{"formula": "monolayer Ga2S3 in the α-In2Se3 structure", "case": "at +4% biaxial strain, uniform polarization reversal at fixed lattice, at the transition state", "xc": "r2SCAN+rVV10", "remark": "not checked against measurements", "closest Ga–S contact around 4-coordinate Ga [angstrom]": 2.19, "longest Ga-S distance for 4-coordinate Ga [angstrom]": 2.38, "closest Ga–S contact around 6-coordinate Ga [angstrom]": 2.34, "longest Ga-S distance for 6-coordinate Ga [angstrom]": 2.97}